We ran RPBE//r²SCAN+rVV10 on the etch step (*Ge)2(*GeH)Ge(OH) + HF(g) → (*Ge)2GeF(OH) + *GeH2 (HF breaking the Ge-Ge dimer bond) on germanium (100) surface in the 2×1 reconstruction with one hydrogen atom at each end of every dimer (1.28 nm² cell) (remark: not checked against measurements) and found that its energy change on adsorption of the intact reactant (negative if bound) is -0.31 eV and its product energy minus the sum of the isolated reactant energies is -0.15 eV. When the reaction O-H* + WF6 → O-WF5* + HF (first ligand exchange) on α-quartz SiO2(0001) with 9.7 geminal silanols per nm² (1.44 nm² cell) is calculated with HSE06-D3(BJ)//r²SCAN+rVV10 (remark: not checked against measurements), the energy change on reactant adsorption (adsorbed minus separated) is -0.32 eV, the final-state energy with the by-product desorbed, referenced to the isolated reactants is 0.24 eV, the E_rxn at the preferred site among those considered (non-interacting reactants to non-interacting products) is 0.22 eV, the reaction energy from isolated reactants to adsorbed products (before desorption) is 0.52 eV and the volatile by-product desorption energy is -0.28 eV. We ran r²SCAN+rVV10 on the etch step (*Si)2SiCl2 + F2(g) → (*Si)SiCl2F + *SiF (F2 breaking the Si-Si back bond; once the site has reacted with 1 Cl2) on (111) surface of silicon with one Cl atop every top-layer Si atom (1.15 nm² cell) (remark: not checked against measurements; an adsorbed atom starts beneath the surface; includes the strain of a crowded layer) and found that its energy of adsorption before the reaction step (negative if bound) is -0.15 eV.